First-principles data

Calculations on hexagonal Nb2Ir3Ru3 (P-6m2, no. 187) (superlattice with a 1 + 1 repeat) with HSE06 yield a density of states within about 0.4 eV of the Fermi level of 0.656 states/eV per atom.

Calculations on tetragonal ordered MnCo2Si0.5Ge0.5 (P4/mmm, no. 123) (superlattice with a 1 + 1 repeat) with PBEsol yield a density of states within about 0.4 eV of the Fermi level of 0.395 states/eV per atom, a spin polarisation near the Fermi level of 58.39 %, a largest spin moment on one atom of 3.045 μB, a magnetocrystalline anisotropy (positive for an easy axis) of 0.002 meV/atom, a magnetocrystalline anisotropy per volume (positive for an easy axis) of 0.031 MJ/m³ and an orbital moment of the most magnetic element of 0.014 μB.

With SOGGA, we obtain for tetragonal ordered InAs0.5P0.5 (P4/mmm, no. 123) (superlattice with a 1 + 1 repeat) a density of states within about 0.4 eV of the Fermi level of 0.497 states/eV per atom.

Calculations on Pt5Ru (Cmmm) with PBEsol yield a density of states within about 0.4 eV of the Fermi level of 1.441 states/eV per atom.

With MS-PBEl, we obtain for tetragonal ordered Sr0.5Ca0.5Pt2Sb2 (P4/nmm, no. 129) (superlattice with a 2 + 2 repeat) a density of states within about 0.4 eV of the Fermi level of 0.460 states/eV per atom.

With PBEsol, we obtain for trigonal Cs3RbK2BiAs (P3m1, no. 156) (superlattice with a 1 + 1 repeat) a density of states within about 0.4 eV of the Fermi level of 0.744 states/eV per atom.

Calculations on tetragonal Hf2Zr2MnFe3 (P4/mmm, no. 123) (superlattice with a 4 + 4 repeat) with r2SCAN yield a density of states within about 0.4 eV of the Fermi level of 1.007 states/eV per atom, a spin polarisation near the Fermi level of -42.77 % and a largest spin moment on one atom of 2.885 μB.

Calculations on CdZn2Sb2 (P-3m1) with PBEsol yield a density of states within about 0.4 eV of the Fermi level of 0.290 states/eV per atom.